Mg2 N4 Si1 Sn1 (No. 17), V_Sn× center, 32-atom cell; DFT (PBEsol); max. atomic spin moment m_s: 0.688 μ_B
2H-AlN, Nb_Al center, 1 in 24; DFT (PBEsol) (remark: doubtful: differences from other cells or methods may come from unequal k-meshes, smearings or other settings); max. atomic spin moment m_s: 0.859 μ_B
elpasolite Cs₂NaTbCl₆; DFT (r2SCAN); max. atomic spin moment m_s: 5.930 μ_B
Mg1 O4 Ru1, (001) slab, about 8 Å thick ({101} on the underlying tetragonal axes), with S for the outermost O; HSE03; max. atomic spin moment m_s: 1.276 μ_B
KMnCl3 (P4/mbm); r2SCAN+rVV10 (remark: not the ground state); max. atomic spin moment m_s: 4.548 μ_B; vs experiment: KMnCl3 (orthorhombic, Pnma): ordered moment = 3.78 μB (for Mn, 1.4 K)
La2 Pd1 Pt1, (112̄0) slab, about 8 Å thick ({110} on the underlying cubic axes), with Gd for the outermost La; hybrid DFT (HSE06); max. atomic spin moment m_s: 7.146 μ_B
KNaSmNbO5 (P4/nmm); DFT (PBEsol); max. atomic spin moment m_s: 4.991 μ_B
F5 O1 Ti1 Tl3 (No. 1), Nb_Ti center, 1 in 4; DFT (r2SCAN) (remark: doubtful: two programs disagree under PBEsol); max. atomic spin moment m_s: 0.486 μ_B
Co1 Fe5 Ge6 (No. 10); BEEF-vdW (remark: doubtful: the result may owe much to the strain of another method's geometry); max. atomic spin moment m_s: 1.623 μ_B
Ag1 Al1 Cr4 S8 (No. 216); SCAN+rVV10 (remark: not the ground state); max. atomic spin moment m_s: 2.996 μ_B
trirutile Ta₂VO₆; DFT (r2SCAN) (remark: not the ground state); max. atomic spin moment m_s: 2.215 μ_B
Co2 Fe3 Ni1 (No. 156), (112̄0) surface plane, 3.7 Å film; hybrid DFT (HSE06) (remark: not the ground state); max. atomic spin moment m_s: 3.276 μ_B
FeSO4 (Pmn21), (100) surface, 8.9 Å film; GAM (remark: not the ground state); max. atomic spin moment m_s: 3.664 μ_B
PbFCl-type HoSF, (100) surface plane, 5.6 Å film; hybrid DFT (HSE06); max. atomic spin moment m_s: 3.986 μ_B
UVMoO6 (Cm); DFT (r2SCAN); max. atomic spin moment m_s: 1.677 μ_B
Cr1 N3 Ti1 Zr1 (No. 107); HISS; max. atomic spin moment m_s: 2.859 μ_B
Ir1 Y1 Zn4 (No. 216), V_Ir× center, 24-atom cell; DFT (PBEsol); max. atomic spin moment m_s: 0.052 μ_B
W2MoVTe8 (P3m1); DFT (r2SCAN); max. atomic spin moment m_s: 1.238 μ_B
Ba3Tb2O5Cl2 (I4/mmm), Lu substituting for Tb, 1 in 4; DFT (PBEsol) (remark: doubtful: the run may have ended in a false, metastable or unconverged electronic or spin state); max. atomic spin moment m_s: 5.779 μ_B
F6 Fe1 Mg1 Sn1 (No. 5); DFT (r2SCAN); max. atomic spin moment m_s: 3.516 μ_B
F4 Mg1 Mn1 (No. 15), (001) surface plane, 3.6 Å film; hybrid DFT (HSE06); max. atomic spin moment m_s: 4.455 μ_B
Mo1 Te2 (No. 187), As_Te center (site 2 of 3), 4.17% As; r2SCAN+rVV10; max. atomic spin moment m_s: 0.233 μ_B
Cr1 O5 P1 (No. 85), two-dimensional (2D) nanosheet, 2 layers; optPBE-vdW; max. atomic spin moment m_s: 1.006 μ_B
Al5 Ga1 P6 (No. 115), V_P× center (site 2 of 3), 48-atom cell; AM05; max. atomic spin moment m_s: 0.153 μ_B
Fe1 I1 O6 Rb1 (No. 149), (112̄0) surface plane, 7.5 Å film; DFT (PBEsol); max. atomic spin moment m_s: 3.813 μ_B
F6 Ge1 K2 Mn1 (No. 148), Al_Ge center, 1 in 4; r2SCAN+rVV10; max. atomic spin moment m_s: 4.396 μ_B
Co4 Fe1 Ni4 (No. 139), (001) surface plane, 3.5 Å film; hybrid DFT (HSE06); max. atomic spin moment m_s: 3.496 μ_B
CsRbPuO2Br4 (Cm); TASK; max. atomic spin moment m_s: 2.767 μ_B
K2NiF4-type Ca₂SiO₄, Bi_Ca center, 1 in 18; DFT (r2SCAN) (remark: doubtful); max. atomic spin moment m_s: 0.172 μ_B
zircon-type TmVO₄, (100) surface plane, 3.5 Å film; PBEsol+SOC; max. atomic spin moment m_s: 1.624 μ_B; max. abs. orbital moment on a single atom: 2.753 μ_B
delafossite CuGaO₂, Mo_Ga center, 14.3% Mo; hybrid DFT (HSE06) (remark: doubtful: two programs disagree under PBEsol); max. atomic spin moment m_s: 2.532 μ_B
Ge3 Mg8 Si1 (No. 221), V_Ge× center, 24-atom cell; DFT (LDA); max. atomic spin moment m_s: 0.000 μ_B